DFT results

## In3GaAlAs5 (R3m)
PET-OMAD-S (machine-learned potential) results
bulk modulus: 57 GPa

## ordered Zn0.5Mg0.5 (R-3m)
r2SCAN meta-GGA results
density of states within about 0.2 eV of the Fermi level: 0.397 states/eV per atom
Drude plasma energy (mean over directions): 8.858 eV
Drude plasma energy (in the basal plane): 9.190 eV
Drude plasma energy (along c): 8.152 eV
resistivity times mean free path, ρλ (mean over directions): 8.118 10⁻¹⁶ Ω m²
resistivity times mean free path, ρλ (in the basal plane): 7.683 10⁻¹⁶ Ω m²